| compound | space group | case | method | remark | formation energy E_f [eV] |
|---|---|---|---|---|---|
| Hf3PTe3 | P2_1/m | neutral interstitial tellurium (Te_i), 28-atom host supercell, chemical potentials taken from the elemental phases | r²SCAN | - | 3.52 |
| TiRhCuAl | F-43m | neutral Ti vacancy, 32-atom cell, from the pure elements | MACE-MPA-0 (machine-learned potential) | - | 1.52 |
| InB4P5 | Cm | neutral missing phosphorus atom (V_P) (next to 3 B), 30-atom host supercell, chemical potentials taken from the elemental phases | HSE | doubtful: it includes the strain energy of another functional's geometry | 2.08 |
| MoSiC2 | P1 | neutral Si vacancy (site 1 of 3), 24-atom cell, from the pure elements | HSE | doubtful: it includes the strain energy of another functional's geometry | 5.50 |
| Sn2SSe3 | P3m1 | neutral missing sulfur atom (V_S) (site 1 of 2), 36-atom host supercell, chemical potentials taken from the elemental phases | rVV10 | - | 1.04 |
| AgCu8In3 intermetallic | Cm | neutral missing indium atom (V_In) (next to 3 Ag, 12 Cu and 1 In), 36-atom host supercell, chemical potentials taken from the elemental phases | GGA-PBEsol | - | 1.88 |
| lithium niobium oxide (Li3NbO4) | Pmn2_1 | neutral interstitial oxygen (O_i), 32-atom host supercell, chemical potentials taken from the elemental phases | r²SCAN | - | 1.19 |
| Au3Zn13 intermetallic | Amm2 | neutral missing zinc atom (V_Zn) (site 1 of 7), supercell size: 32 atoms, chemical potential limit: Zn-rich | HSE | doubtful: it includes the strain energy of another functional's geometry | 0.07 |
| TiTaNbIr intermetallic | F-43m | neutral niobium-on-tantalum antisite defect (Nb_Ta), 32-atom host supercell, chemical potentials taken from the elemental phases | SevenNet-0 (machine-learned potential) | - | 0.16 |
| AuCuInSn3 | P3m1 | neutral Au vacancy (next to 1 Au, 1 In and 6 Sn), 36-atom cell, from the pure elements | r2SCAN+SOC | doubtful: it includes the strain energy of another functional's geometry | 0.73 |
| titanium tantalum niobium carbide (Ti2TaNbC4) | Pmmm | neutral niobium-on-tantalum antisite defect (Nb_Ta), 32-atom host supercell, chemical potentials taken from the elemental phases | PET-OMAD-S (machine-learned potential) | - | 0.28 |
| LaY2ScIn4 | R-3m | neutral Sc vacancy, 32-atom cell, from the pure elements | r2SCAN+SOC | - | 1.24 |
| silver tin selenide (Ag4Sn3Se8) | R-3m | neutral missing tin atom (V_Sn), 30-atom host supercell, chemical potentials taken from the elemental phases | GGA-PBEsol | - | 1.98 |
| palladium bismuth selenide (Pd5BiSe) | P4/mmm | neutral palladium-on-bismuth antisite defect (Pd_Bi), 28-atom host supercell, chemical potentials taken from the elemental phases | MACE-MPA-0 (machine-learned potential) | - | 0.98 |
| ScSb3Se6 | P1 | neutral selenium-on-antimony antisite defect (Se_Sb) (site 2 of 3), 30-atom host supercell, chemical potentials taken from the elemental phases | r2SCAN+D3(BJ) | doubtful: it includes the strain energy of another functional's geometry | 1.66 |
| NbCoAl5 intermetallic | P4/mmm | neutral missing aluminum atom (V_Al) (12-fold site), 28-atom host supercell, chemical potentials taken from the elemental phases | r²SCAN | - | 1.00 |